DFT results

Task: estimate the ωB97M-V//ωB97X-D3(BJ) result for gaseous BCl(OMe) (name: chloro(methoxo)boron).
Answer: B 2s share of the extra electron's orbital in the relaxed anion 42 %, B 2p share of the extra electron's orbital in the relaxed anion 29 %, Cl 3p share of the extra electron's orbital in the relaxed anion 11 %, O 2p share of the extra electron's orbital in the relaxed anion 5 %, share of the extra electron's orbital in the relaxed anion that lies outside the free atoms' occupied shells 10 % and root-mean-square radius of the extra electron's orbital in the relaxed anion 1.8 Å

Q: What does ωB97M-V//ωB97X-D3(BJ) give for gaseous BClI (name: chloroiodoboron)?
A: The B 2s share of the extra electron's orbital in the relaxed anion is 38 %, the B 2p share of the extra electron's orbital in the relaxed anion is 25 %, the I 5p share of the extra electron's orbital in the relaxed anion is 23 %, the Cl 3p share of the extra electron's orbital in the relaxed anion is 9 %, the share of the extra electron's orbital in the relaxed anion that lies outside the free atoms' occupied shells is 6 % and the root-mean-square radius of the extra electron's orbital in the relaxed anion is 2.0 Å.